Computed values

## hydroxylated α-quartz SiO$_2$(0001) (9.7 geminal silanols/nm²), ordered monolayer of the aminosilane C16H37NSi (O-H* + R-SiMe2(NMe2) → O-SiMe2R* + HNMe2, R = dodecyl), 1.95 × 10¹⁴ molecules/cm², 2 per cell
BEEF-vdW on rev-vdW-DF2 geometries results
remark: this kind of calculation missed its lab check; such changes were mostly too negative
change in work function on coating (the step in the vacuum level, with no band bending): -0.88 eV

## bare Co(0001), ordered monolayer of the phosphonic acid C11H25O4P (R-PO(OH)2 → RPO3H* + ½ H2, R = 11-hydroxyundecyl), 3.81 molecules per nm², 1 per cell
r²SCAN+rVV10 on rev-vdW-DF2 geometries results
remark: this kind of calculation missed its lab check; such changes were mostly too negative
change in work function on coating: -1.79 eV

## bare (111)-oriented copper surface, ordered monolayer of the phosphonic acid C4H11O3P (R-PO(OH)2 → RPO3* + H2, R = butyl), 3.64 × 10¹⁴ molecules/cm², 1 per cell
rev-vdW-DF2 results
remark: this kind of calculation missed its lab check; such changes were mostly too negative
change in work function on coating: -0.73 eV

## ZrO$_2$($\bar{1}$11) (monoclinic, clean surface), ordered monolayer of the thiol C2H6S (R-SH → RS* + H*, R = ethyl, H* on a surface anion), 2.25 × 10¹⁴ molecules/cm², 1 per cell
rev-vdW-DF2 results
remark: this kind of calculation missed its lab check; such changes were mostly too negative
change in work function on coating (the step in the vacuum level, with no band bending): -0.77 eV

## bare (110)-oriented molybdenum surface, ordered monolayer of the carboxylic acid C13H26O2 (R-COOH → RCOO* + ½ H2, R = dodecyl), 4.09 × 10¹⁴ molecules/cm², 2 per cell
optB88-vdW on rev-vdW-DF2 geometries results
remark: this kind of calculation missed its lab check; such changes were mostly too negative; noisy by about 0.05 eV; a carboxylate has bent over, and binds through its carbon too
change in work function on coating: -0.76 eV

## HfO$_2$($\bar{1}$11) (monoclinic, clean surface), ordered monolayer of the alcohol C18H38O (R-OH → RO* + H*, R = octadecyl, H* on a surface anion), 2.29 × 10¹⁴ molecules/cm², 1 per cell
optB88-vdW on rev-vdW-DF2 geometries results
remark: this kind of calculation missed its lab check; such changes were mostly too negative
change in work function on coating (the step in the vacuum level, with no band bending): -0.62 eV

## bare α-Al2O3(0001), ordered monolayer of the carboxylic acid C7H6O2 (R-COOH → RCOO* + H*, R = phenyl, H* on a surface anion), 2.56 molecules per nm², 1 per cell
BEEF-vdW on rev-vdW-DF2 geometries results
remark: this kind of calculation missed its lab check; such changes were mostly too negative
change in work function on coating (the step in the vacuum level, with no band bending): -0.28 eV

## clean (100) facet of TiN, ordered monolayer of the phosphonic acid C4H11O3P (R-PO(OH)2 → RPO3H* + ½ H2, R = butyl), 4.48 × 10¹⁴ molecules/cm², 2 per cell
r²SCAN+rVV10 on rev-vdW-DF2 geometries results
remark: this kind of calculation missed its lab check; such changes were mostly too negative
change in work function on coating: 0.53 eV

## bare (110)-oriented tungsten surface, ordered monolayer of the amine C6H7N (R-NH2 → RNH2*, R = phenyl), 4.72 × 10¹⁴ molecules/cm², 2 per cell
rev-vdW-DF2 results
remark: this kind of calculation missed its lab check; such changes were mostly too negative
change in work function on coating: -2.50 eV

## bare (110)-oriented tantalum surface, ordered monolayer of the thiol C8H18S (R-SH → RS* + ½ H2, R = octyl), 3.72 × 10¹⁴ molecules/cm², 2 per cell
optB88-vdW on rev-vdW-DF2 geometries results
remark: this kind of calculation missed its lab check; such changes were mostly too negative; noisy by about 0.05 eV
change in work function on coating: -2.10 eV

## bare (0001)-oriented ruthenium surface, ordered monolayer of the amine C12H27N (R-NH2 → RNH2*, R = dodecyl), 5.29 × 10¹⁴ molecules/cm², 1 per cell
BEEF-vdW on rev-vdW-DF2 geometries results
remark: this kind of calculation missed its lab check; such changes were mostly too negative
change in work function on coating: -3.12 eV

## bare Cu2O(111), ordered monolayer of the phosphonic acid C12H24F3O3P (R-PO(OH)2 → RPO3H* + H*, R = 12,12,12-trifluorododecyl, H* on a surface anion), 3.23 molecules per nm², 1 per cell
rev-vdW-DF2 results
remark: this kind of calculation missed its lab check; such changes were mostly too negative; a non-stoichiometric surface may be more stable; includes a rearrangement of the surface
change in work function on coating (the step in the vacuum level, with no band bending): 0.02 eV